First-principles data

r2SCAN+rVV10 run on LaAl3O6 (C2/c) finished: magnetic moment per atom = 0.00 μ_B/atom
revTPSS run on magnesium platinum gold boride Mg3Pt3Au2B (P-62m) finished: ρ_calc = 13.03 g/cc, electronic density of states at the Fermi level N(EF) = 0.24 per eV per atom
r2SCAN run on indium gallium zinc oxide (P2/m), (001) surface finished: surface energy σ = 0.48 J/m^2
r2SCAN run on Al4BeSbAs3Te (Cm) finished: shear modulus μ = 41 GPa, modulus of elasticity in tension = 102 GPa
PBEsol run on CuZnP (F-43m) finished: shear modulus μ = 38 GPa, modulus of elasticity in tension = 103 GPa
PBEsol run on trinickel diarsenide (Pnma) finished: calculated band-gap energy = 0.00 eV
r2SCAN run on Hf5As4 (P-3m1) finished: ρ_calc = 10.76 g/cc, signed distance to the hull of all other phases (positive above) = 132 meV/atom, cohesive energy per atom = 5.76 eV atom⁻¹, electronic density of states at the Fermi level N(EF) = 0.39 per eV per atom
r2SCAN run on indium vanadium oxide InV2O5 (Cmcm) finished: ρ_calc = 5.10 g/cc, signed distance to the hull of all other phases (positive above) = 59 meV/atom, cohesive energy per atom = 5.60 eV atom⁻¹, electronic density of states at the Fermi level N(EF) = 0.20 per eV per atom